Calculations on oxygen vacancy with incorporated nitrogen near the interface between amorphous Al₂O₃ and the amorphous In₃GaZn₂O₈ beneath it (0.4 Å into the a-In₃GaZn₂O₈ from interface 1) with DFT (r2SCAN) (remark: one site in one model; the glass itself may hold the carrier; the same calculation in HSE06 missed its lab check) yield a defect level (+1/0) above E_V of a-In₃GaZn₂O₈ of 0.29 eV.
With HISS, we obtain for interstitial O near the a-HfO₂/a-In₃GaZn₂O₈ interface (1.8 Å into the amorphous In3GaZn2O8 from interface 1, bonded to 1 Hf + 1 In + 1 O at charge +2, bonded to 2 Hf + 1 Zn at charge -2) (remark: one site in one model; a metastable level in HSE06; the glass itself may hold the carrier; its depth differs with its charge; the same calculation in HSE06 missed its lab check) a defect level (0/-1) above E_V of a-In₃GaZn₂O₈ of 2.56 eV.